Simulation summary

crystal  symmetry  system  theory  result
PbCdSn2Te4  #10  under uniaxial strain of -1.6% in the [001] direction  PET-OMat-S (machine-learned potential)  energy relative to the unstrained cell 0.965 meV/atom; uniaxial stress, positive in tension -0.593 GPa
Al3C  R-3m  -  DFT-PBEsol  density of states within about 0.2 eV of the Fermi level 0.240 states/eV per atom; mean Fermi velocity 8.778 10⁵ m/s; Drude plasma energy (mean over directions) 6.682 eV; Drude plasma energy (in the basal plane) 7.237 eV; Drude plasma energy (along c) 5.404 eV; resistivity times mean free path, ρλ (mean over directions) 11.39 10⁻¹⁶ Ω m²